Calculated properties

crystal	symmetry	system	functional	remark	result
chalcostibite CuSbS₂	-	neutral vacancy on the S sublattice, S-rich chemical potential, lattice site 4c, frac. coords. [0.38, 0.25, 0.6]	r²SCAN+rVV10	-	unrelaxed defect formation energy 2.59 eV; Δμ_tot 0.0 μ_B
BiAgCa₂S₄	Fmm2	-	r²SCAN with HSE06 band edges	-	p-type pinning level above the valence band edge 0.55 eV
Sr₃GeO₅	P4/ncc	Li replacing Sr, Wyckoff site 8f, x = 0.06, y = 0.94, z = 0.25, optimal growth conditions for forming this defect	r²SCAN with HSE06 band edges	further charges may be stable	E_form (E_F at midgap) 0.40 eV
diamond-cubic C	Fd-3m	diffusion of C-site B via C vacancies, doubly negative, unpaired electrons: 1	r²SCAN	-	migration energy (E_m) for three-dimensional transport 3.53 eV; energy of the highest saddle point for an impurity jump 0.97 eV
MoYB₄	Pbam	Si replacing B, 4h position, fractional coordinates 0.21, 0.81, 0.5, optimal growth conditions for forming this defect	r²SCAN with HSE06 band edges	-	E_f(q = +1, E_F = E_VBM) 0.60 eV; E_f(q = 0, E_F = E_VBM) 1.12 eV
Sc₂BaTe₄	Pnma	Sc self-interstitial	r²SCAN+rVV10 with HSE06 band edges	further charges may be stable	ZPL energy for electron capture by the +3 charge state 0.72 eV; d_FC (electron capture, initial charge state +3) 0.23 eV; mean phonon energy ħω for electron capture at q = +3 25 meV; Huang–Rhys factor S (lower bound, electron capture, q = +3) 9.1; classical CC-diagram barrier to nonradiative electron trapping by a defect of charge +3 0.27 eV; vertical emission energy for radiative electron capture by the +3 state 0.50 eV
YPd5Al2	I4/mmm	dilute Cu solute	r²SCAN	it replaces Al	heat of solution ΔH_sol at the solubility limit 0.16 eV; solute misfit volume -2.2 Å³ per solute atom
AgAsTeO₆	P-31c	vacancy on the As sublattice	HSE06	further charges may be stable	acceptor level (0/−) above E_v 1.01 eV; acceptor level (0/−) below E_c 1.09 eV; double acceptor level (−/2−) above E_v 1.51 eV; double acceptor level (−/2−) below E_c 0.60 eV
Cs2GeSe3	C2/m	(20-1) surface, ending in Cs over Se, from the bulk band edges	r²SCAN+rVV10	-	CBM depth below vacuum 1.42 eV
PbZr0.5Hf0.5O3	Pbam	random alloy	HSE06	-	energy gap to the conduction band edge at the zone-boundary point k = (0.5, 0, 0) 4.08 eV
(0001) Sn₂Au₇Rb₄ surface	R-3m	Rb termination above Sn	r²SCAN	-	isotropic surface stress f (tensile positive) 0.8 N/m
(100) GaFeNi₂ surface	Fm-3m	FeGa termination above 2 Ni	r²SCAN	-	electron work function 4.06 eV
AlCuSeS	I2₁2₁2₁	F replacing S	HSE06	-	transition level (+/−) above E_v 1.92 eV; transition level (+/−) below E_c 0.71 eV
ferroelectric LiNbO3	R3c	Cl on O's site	r²SCAN with HSE06 band edges	further charges may be stable	emission FWHM at 300 K for hole capture in charge state 0 0.61 eV
(010) MoZrSc₂O₈ surface	Cmmm	2 O termination above Sc₂ZrMoO₄, from the bulk band edges	r²SCAN	-	IP 7.13 eV
1T-HfTe2	P-3m1	dilute Ni solute	r²SCAN+rVV10	it replaces Hf	heat of solution ΔH_sol at the solubility limit 1.20 eV; solute misfit volume -7.5 Å³ per solute atom; magnetic moment of the solute atom 0.8 μ_B
Hg₂SrO₂Cl₂	P2₁/c	vacancy on the Hg sublattice, Wyckoff position 4e at (0.4, 0.67, 0.37)	r²SCAN with HSE06 band edges	-	ZPL energy for electron capture by the -1 charge state 1.18 eV; d_FC (electron capture, initial charge state -1) 0.75 eV; mean phonon energy ħω for electron capture at q = -1 28 meV; Huang–Rhys factor S (lower bound, electron capture, q = -1) 26.6; classical CC-diagram barrier to nonradiative electron trapping by a defect of charge -1 0.06 eV
InBr3	R-3	S on Br's site, in the growth that favours it most	r²SCAN+rVV10 with HSE06 band edges	-	E_f(q = +3, E_F = E_VBM) -0.59 eV; E_f(q = +2, E_F = E_VBM) 0.14 eV; E_f(q = +1, E_F = E_VBM) 0.41 eV; E_f(q = 0, E_F = E_VBM) 1.62 eV; E_f(q = -1, E_F = E_VBM) 3.48 eV
AuSiP	R3m	(11-20) surface, ending in AuSiP over AuSiP	r²SCAN	-	energy of occupied surface states above the valence band maximum 0.20 eV; isotropic surface stress f (tensile positive) 0.1 N/m
Bi₂BaO₄	C2/m	Ba self-interstitial	HSE06	further charges may be stable	double donor level (2+/+) above E_v 3.62 eV; double donor level (2+/+) below E_c 0.10 eV; donor level (+/0) above E_v 3.69 eV; donor level (+/0) below E_c 0.03 eV
ZrHfO₄	Pc	complex formed by Mg replacing Hf and Si replacing Hf, compositionally ordered alloy	HSE06	the host may rearrange around Mg_Hf–Si_Hf(+1); a lower state of Mg_Hf–Si_Hf(+1) may be missing; the host may rearrange around Mg_Hf(+1); a lower state of Mg_Hf(+1) may be missing	pairing energy (Fermi level at the host's own trapped hole's level, energy released on pairing) 1.04 eV
(0001) 2H-MoSe₂ surface	-	Se termination above Mo	r²SCAN+rVV10	-	computed surface band gap 1.06 eV
GaZn₂O₂N	Cmc2₁	H interstitial, Δμ at the growth limit of lowest defect ΔH_f	r²SCAN with HSE06 band edges	-	E_f(q = +1, E_F = E_VBM) -0.77 eV; E_f(q = 0, E_F = E_VBM) 1.84 eV
α-quartz SiO₂	-	complex formed by C replacing Si and a K interstitial	HSE06	the host may rearrange around C_Si–K_i(-1); some electrons of C_Si(-2) may be the host's own; the host may rearrange around C_Si(-2); the host may rearrange around K_i(-1)	pairing energy (E_F at the CBM, energy released on pairing) 1.87 eV
Cd0.938Ag0.062S	P63mc	random alloy	r²SCAN+rVV10	-	ΔE_mix 13.9 meV/atom; regular solution parameter Ω 0.475 eV per shared site; net spin moment m_s 0.02 μB/atom; crystal density 4.81 g/cc; excess volume relative to Vegard's law 0.2 %
Sc₁.₅Ti₁.₅InN	Pm-3m	random mixed crystal	r²SCAN	-	E_f -1.09 eV/atom
CaP	P-62m	Se replacing P, Wyckoff site 4h, x = 1/3, y = 2/3, z = 0.2, optimal growth conditions for forming this defect	r²SCAN with HSE06 band edges	further charges may be stable	E_form (E_F at midgap) 1.02 eV
InSiSe₃	C2/m	F replacing Se, on the 4i (0.31, 0, 0.39) site	HSE06	-	donor level (+/0) above E_v 1.23 eV; donor level (+/0) below E_c 0.02 eV
ZnMg₃S₄	P-43m	S-on-Zn antisite, Δμ at the growth limit of lowest defect ΔH_f	r²SCAN with HSE06 band edges	-	E_f(q = -3, E_F = E_VBM) 11.80 eV; E_f(q = -4, E_F = E_VBM) 15.97 eV
ZnGa2Se4	P-42m	Li on Zn's site, in the growth that favours it most	r²SCAN with HSE06 band edges	further charges may be stable	E_form (E_F at midgap) 0.30 eV
bixbyite In₂O₃	Ia-3	La replacing In, Wyckoff position 24d at (0.28, 0, 0.25), chemical potential limit that minimizes the defect formation energy	r²SCAN with HSE06 band edges	-	E_form (E_F at midgap) 1.07 eV
HfS2	P63/mmc	self-trapped electron	r²SCAN+rVV10	no self-trapped carrier was found	E_trap 0.00 eV